First-principles data

Q: What does r2SCAN+rVV10//rev-vdW-DF2 give for TiCl4 adsorbed on Si-terminated C54-TiSi2(111) precovered with 17.6 H per nm² (1.36 nm² cell) (remark: the layer has a lower arrangement that the search missed; the search may have missed a lower arrangement of the layer; may include a further rebuilding of the surface; a rough estimate, and no saddle; the path's top lies elsewhere)?
A: The energy to press the molecule through the layer, relative to the gas is 0.14 eV.

Task: estimate the RPBE//rev-vdW-DF2 result for Ru(acac)2(CO)2 adsorbed on Ru(0001) precovered with 1.9 acac per nm² (1.59 nm² cell, acac: acetylacetonate) (remark: a rough estimate, and no saddle).
Answer: energy to press the molecule through the layer, relative to the gas 0.33 eV

Q: What does rev-vdW-DF2 give for Al(CH3)3 on Al-terminated Al3Ti(110) with a preadsorbed CH3CH(CH3)O density of 3.6 × 10¹⁴ cm⁻² (1.4 nm² surface supercell) (remark: a rough estimate, and no saddle)?
A: The energy to press the molecule through the layer, relative to the gas is 0.19 eV.

Task: estimate the RPBE//rev-vdW-DF2 result for SiH3CH3 on Si-terminated TaSi2(10-12) with a preadsorbed N(CH3)2 density of 3.9 × 10¹⁴ cm⁻² (1.53 nm² surface supercell) (remark: a rough estimate, and no saddle).
Answer: energy to press the molecule through the layer, relative to the gas 1.27 eV